Computed values

With DFT (LDA), we obtain for HfTi2 [P6/mmm] a volume of 18 Å^3/atom.
With DFT (r2SCAN), we obtain for Mg3ZnO2S2 [C2] (remark: without LO-TO splitting) a top zone-centre optical mode of 515 1/cm.
Calculations on NbCoSi [F-43m] with PET-OMAD-S (machine-learned potential) yield a longitudinal sound velocity vl (polycrystalline) of 7.080 km s⁻¹, a transverse acoustic velocity vT in polycrystalline form of 3.948 km s⁻¹ and a Debye temperature from elastic wave velocities of 537.8 K.
Calculations on LaCuSnS3 [P2_1/m] ((001) in-plane biaxial strain of +2%) with DFT-PBEsol yield a lattice parameter a of 4.116 Å, a b-axis lattice constant of 10.99 Å, a c-axis lattice parameter of 6.468 Å, a D_calc of 4.989 g/cm3, an average nearest-neighbor distance ⟨dNN⟩ of 2.464 Å and a min. Cu–1NN distance of 2.307 Å.
Calculations on MgRhSb [F-43m] with hybrid DFT (HSE06) yield a calculated energy gap of 0.0 eV.
With DFT (r2SCAN), we obtain for Au2Ag3 [C2/m] (remark: without LO-TO splitting) a top zone-centre optical mode of 147 1/cm.
Calculations on TaNb6Zn [Pm-3] with DFT (LDA) yield a density of states N(E) averaged over approximately EF ± 0.2 eV of 1.142 states/eV per atom.
Calculations on In2GaAlP4 [Pm] (-1% uniaxial strain parallel to [010]) with DD-PBE0 yield a calculated energy gap of 1.6 eV. Experimentally, unstrained Al0.25Ga0.25In0.5P (alloy, F-43m) has a band gap of 2.25 eV (disordered alloy, at direct-indirect crossover composition).
With DFT (r2SCAN), we obtain for Ca4SnTe5 [I4/mmm] a formation energy of -1.6 eV atom⁻¹.
With DFT-PBEsol, we obtain for Na2SnGeBr6 [R3] (remark: without LO-TO splitting) a top zone-centre optical mode of 170 1/cm.
Calculations on MgY2Al [Fm-3m] with AM05 yield a density of states N(E) averaged over approximately EF ± 0.2 eV of 0.581 states/eV per atom and an avg. Fermi velocity vF of 3.476 10⁵ m/s.
With DFT-PBEsol, we obtain for Ba2CaB2S6 [C2/m] a mh* (harmonic average over directions) of 0.645 mₑ, a Voigt–Reuss–Hill shear modulus of 17.33 GPa, a Hill-averaged Young's modulus of 45.82 GPa, a Poisson's ratio νH in the Hill approximation of 0.322, a longitudinal sound velocity vl (polycrystalline) of 4.381 km s⁻¹ and a transverse acoustic velocity vT in polycrystalline form of 2.244 km s⁻¹.
With PET-OMat-S (machine-learned potential), we obtain for Mn4Al3Ge [P4/mmm] (remark: doubtful: it relaxed to a cell whose proportions differ from the given one's by over 8%) a c11 of 147.0 GPa, a c12 of 153.6 GPa, a c13 of 128.3 GPa, a c33 of 207.8 GPa and a c44 of 84.62 GPa.
With GW (G₀W₀@HSE06), we obtain for Cs2KZrOH5 [I4mm] a calculated energy gap of 4.7 eV.
With DFT (r2SCAN), we obtain for B4P2AsSb [P-4m2] (remark: without LO-TO splitting) a top zone-centre optical mode of 752 1/cm.
Calculations on Si3Ge2Sn [I-4m2] (under uniaxial strain of -3.6% in the [001] direction, other dimensions fixed) with DFT (r2SCAN) yield a lowest zone-center optical phonon frequency (negative if imaginary) of 62.56 1/cm.